scalar-relativistic MP2 run on pair of neutral Be and Ta atoms in vacuum, lowest-lying state found, measured from the free-atom dissociation limit (remark: not checked against measurements; lacks spin-orbit coupling, which matters here) finished: energy relative to the separated atoms at R = 1.3 Å = 9.818 eV, energy relative to the separated atoms at R = 1.4 Å = 6.669 eV, energy relative to the separated atoms at R = 1.5 Å = 4.629 eV, energy relative to the separated atoms at R = 1.6 Å = 2.523 eV, energy relative to the separated atoms at R = 1.8 Å = 0.730 eV, energy relative to the separated atoms at R = 2 Å = -0.560 eV